Simulation summary

Fe2Pd3Pt2Ni [Amm2] by r2SCAN -> magnetization M 1.05 μ_B/atom
Au5Co [Cmmm], antiferromagnetic order between adjacent (110) planes by PBEsol -> V/N 16.1 A^3/atom
Y2ScInN4 [Cmmm] by LMBJ -> harmonic mean of the directional hole effective masses 0.494 m_e
C6H10Cl4N4Pd [P-1], at 1.5 GPa by DD-RSH-CAM -> computed bandgap 5.80 eV